According to DFT-PBEsol, the band of the antisymmetric deformation of CH3 bonded to N (mixed with the antisymmetric deformation of CH3 bonded to C; scissor of CH2 bonded to C and N; 7 modes per cell) at the reacting site after the step Hf(NEtMe)4 → Hf(NEtMe)3* + NEtMe* on Ge(100)-p(2×2) (clean, buckled dimers) (computational cell 1.3 nm² in area) (remark: not checked against measurements; another conformer than in r2SCAN+rVV10; the product may have lower forms; rough, from few k-points) has a sum of the two in-plane components of the infrared intensity per cell of 170 km/mol.

At the HSE06 ΔSCF on r2SCAN+rVV10 geometries level, a surface N atom (bonded to 3 Si; 2.0 Å below the adsorbate-free surface's top heavy atom; one of 2 alike) beside intact adsorbed CO on bare β-Si3N4(10-10) (coverage 0.76 per nm²) (remark: its lab check passed, but had no case like this; a bond of the surface opens) shows a N 1s core ionization energy (relative to the vacuum level of the surface with no adsorbate, calibrated using one experimental peak) of 403.42 eV and a N 1s BE shift from the substrate signal of -0.17 eV.

According to harmonic transition-state theory on rev-vdW-DF2, the reaction SiH2Cl2* → SiHCl2* + H* on Si-terminated NbSi2(10-12) precovered with 7.8 CH3 per nm² (1.53 nm² cell) (remark: this method missed its lab check on clean surfaces' barriers; the surface itself rearranges; the layer rearranges into a higher form than its reference, and a lower one may exist; may include a further rebuilding of the surface; the barrier may be far too high, as the top wasn't joined to the reactant; no saddle, as the path falls straight to the products) has a log10 of the reverse rate constant in s⁻¹ at 300 °C, per site at unit coverages of 2.3.

At the optB88-vdW//rev-vdW-DF2 level, the surface reaction SiH<sub>3</sub>CH<sub>3</sub>_ad → SiH<sub>2</sub>CH<sub>3</sub>_ad + H_ad on Si-terminated Mo<sub>3</sub>Si(110) in the presence of 17.7 coadsorbed Mo per nm² (slab area 1.35 × 10⁻¹⁴ cm² per cell) (remark: the same calculation in rev-vdW-DF2 missed its lab check on clean surfaces' barriers; an adsorbed state may be short-lived; no saddle, as the path falls straight to the products; a reactant or product has no intact minimum; further bonds break past the saddle) shows a proposed-path E<sub>max</sub> relative to infinitely separated product adsorbates of 1.72 eV.